Computed values

Sc₂CoIn (space group #123)
functional: r2SCAN meta-GGA
crystal density: 5.73 g/cc
energy above the convex hull of competing phases: -9 meV/atom
crystal binding energy relative to isolated atoms: 4.26 eV/atom
density of states at the Fermi level: 0.44 per eV per atom

MgMnB₄ (space group #65)
functional: GGA-PBE
crystal density: 3.90 g/cc
energy above the convex hull of competing phases: -18 meV/atom
crystal binding energy relative to isolated atoms: 5.34 eV/atom
density of states at the Fermi level: 0.22 per eV per atom

LiNbMoO₆ (space group #7)
functional: r2SCAN meta-GGA
crystal density: 4.74 g/cc
crystal binding energy relative to isolated atoms: 5.86 eV/atom

Hf₄Al₁₁Si (space group #47)
functional: r2SCAN+rVV10
crystal density: 6.51 g/cc
energy above the convex hull of competing phases: 22 meV/atom
crystal binding energy relative to isolated atoms: 4.96 eV/atom
density of states at the Fermi level: 0.31 per eV per atom

TlSbS₄ (space group #125)
functional: rev-vdW-DF2
crystal density: 5.32 g/cc
energy above the convex hull of competing phases: 51 meV/atom

LiMgIn₄ (space group #140)
functional: r2SCAN meta-GGA
crystal density: 5.78 g/cc
crystal binding energy relative to isolated atoms: 2.26 eV/atom
density of states at the Fermi level: 0.422 per eV per atom

FeAsTe (space group P21/c)
functional: r2SCAN meta-GGA
crystal density: 7.95 g/cc
energy above the convex hull of competing phases: 112 meV/atom
crystal binding energy relative to isolated atoms: 3.27 eV/atom
experiment: density = 7.98 g/cm³ (arsenopyrite type, 298 K, X-ray density)

As₂O₂S (space group #18)
functional: r2SCAN+rVV10
crystal density: 3.80 g/cc
crystal binding energy relative to isolated atoms: 3.84 eV/atom

NH4In2I3 (space group Cmm2)
functional: r2SCAN+rVV10
crystal density: 4.63 g/cc
energy above the convex hull of competing phases: 24 meV/atom
crystal binding energy relative to isolated atoms: 2.85 eV/atom

Mg₂PbAs₂ (space group #164)
functional: r2SCAN+rVV10
crystal density: 5.55 g/cc
energy above the convex hull of competing phases: 10 meV/atom
crystal binding energy relative to isolated atoms: 3.12 eV/atom

Zr2AlC MAX phase (space group P63/mmc)
functional: r2SCAN+rVV10
crystal density: 5.32 g/cc
energy above the convex hull of competing phases: 52 meV/atom
crystal binding energy relative to isolated atoms: 6.61 eV/atom
density of states at the Fermi level: 0.29 per eV per atom
experiment: density = 5.3 g/cm³ (theoretical density from lattice parameters)

LaTeCl (space group #129)
functional: r2SCAN+rVV10
crystal density: 5.89 g/cc
energy above the convex hull of competing phases: -40 meV/atom
crystal binding energy relative to isolated atoms: 5.05 eV/atom

LaNiCu₄ (space group #65)
functional: r2SCAN meta-GGA
crystal density: 8.28 g/cc
energy above the convex hull of competing phases: -2 meV/atom
crystal binding energy relative to isolated atoms: 4.20 eV/atom
density of states at the Fermi level: 0.55 per eV per atom

Ra3Ba (space group Pm-3m)
functional: r2SCAN meta-GGA
crystal density: 4.68 g/cc
energy above the convex hull of competing phases: 26 meV/atom
crystal binding energy relative to isolated atoms: 1.58 eV/atom
density of states at the Fermi level: 0.88 per eV per atom

BaLaCd₂Ge₂ (space group #164)
functional: r2SCAN meta-GGA
crystal density: 6.35 g/cc
energy above the convex hull of competing phases: 35 meV/atom
crystal binding energy relative to isolated atoms: 3.25 eV/atom
density of states at the Fermi level: 0.57 per eV per atom

Ba4Ti3Si3O16 (space group Cmc21)
functional: r2SCAN meta-GGA
crystal density: 4.36 g/cc
energy above the convex hull of competing phases: 25 meV/atom
crystal binding energy relative to isolated atoms: 6.43 eV/atom

YPd₂Be₂ (space group #123)
functional: GGA-PBEsol
crystal density: 7.21 g/cc
density of states at the Fermi level: 0.46 per eV per atom

Zr₂NSe (space group #194)
functional: r2SCAN meta-GGA
crystal density: 7.13 g/cc
energy above the convex hull of competing phases: 92 meV/atom
crystal binding energy relative to isolated atoms: 6.33 eV/atom
density of states at the Fermi level: 0.38 per eV per atom

Ba₂TaN₃ (space group #15)
functional: r2SCAN meta-GGA
crystal density: 6.79 g/cc
energy above the convex hull of competing phases: -256 meV/atom
crystal binding energy relative to isolated atoms: 5.72 eV/atom

Sr₂Sb (space group #139)
functional: rev-vdW-DF2
crystal density: 4.48 g/cc
energy above the convex hull of competing phases: 18 meV/atom
density of states at the Fermi level: 0.32 per eV per atom

InGaS3 (space group P-3m1)
functional: optB86b-vdW
crystal density: 4.13 g/cc

KAu₃Te₂ (space group #12)
functional: r2SCAN meta-GGA
crystal density: 9.02 g/cc
crystal binding energy relative to isolated atoms: 2.94 eV/atom
density of states at the Fermi level: 0.063 per eV per atom

Rb₂LiTlF₆ (space group #225)
functional: r2SCAN meta-GGA
crystal density: 5.38 g/cc
energy above the convex hull of competing phases: -1 meV/atom
crystal binding energy relative to isolated atoms: 3.74 eV/atom

Bi₂GeTe₄ (space group #166)
functional: r2SCAN+rVV10
crystal density: 7.31 g/cc
crystal binding energy relative to isolated atoms: 2.93 eV/atom
experiment: density = 7.512 g/cm³ (trigonal, calculated from X-ray cell)